First-principles data

Formula & Case & Theory & Remark & Result \\
\hline
interstitial O near the interface of SiO2 on Si3N4 & 3.0 Å into the amorphous SiO2 from interface 1, bonded to 2 Si at charge 0, bonded to 2 Si at charge -2 & TASK & one site in one model; the defect moves or rebonds away from this site; not converged with the cell's size; its depth differs with its charge; the same calculation in HSE06 missed its lab check & disproportionation energy U_eff for 2 D^q → D^(q+1) + D^(q−1), q = -1 0.06 eV \\
Ga-site vacancy close to the Al₂O₃/In₀.₅Ga₀.₅As(001) interface (As-terminated substrate) & interface 1 (Al₂O₃ on the upper As-terminated (001) face of In₀.₅Ga₀.₅As), 5.4 Å into In₀.₅Ga₀.₅As, bonded to 4 As & HISS & one site in one model; the defect moves or rebonds away from this site; the same calculation in HSE06 missed its lab check & disproportionation energy U_eff for 2 D^q → D^(q+1) + D^(q−1), q = +2 -0.49 eV \\
O interstitial (O_i) near the interface, o-HfO₂(100) on a-SiO₂ & 0.1 Å into the orthorhombic HfO2 from interface 1, bonded to 1 Hf + 1 O at charge +1, bonded to 1 Hf + 1 Si at charge -2 & HISS & one site in one model; the same calculation in HSE06 missed its lab check & disproportionation energy U_eff for 2 D^q → D^(q+1) + D^(q−1), q = 0 1.15 eV; disproportionation energy U_eff for 2 D^q → D^(q+1) + D^(q−1), q = -1 -1.28 eV \\
interstitial C near the interface between nitrided SiO₂ and the polar faces of 4H-SiC & 0.6 Å into the amorphous SiO2 from interface 2, the C face, (000-1), of 4H-SiC against nitrided SiO2, bonded to 1 C + 3 Si at charge +2, bonded to 1 C + 2 Si at charge -4 & HISS & one site in one model; includes a wider rearrangement of the stack; the defect moves or rebonds away from this site; its depth differs with its charge; the same calculation in HSE06 missed its lab check & disproportionation energy U_eff for 2 D^q → D^(q+1) + D^(q−1), q = 0 3.02 eV \\